Computed values

Calculations on strontium tin lead oxide (Sr₆SnPbO₂) (Fm3̄m) with WC yield a formation energy referenced to the Pm3̄m phases of Sr₃PbO and Sr₃SnO of 0.219 meV atom⁻¹.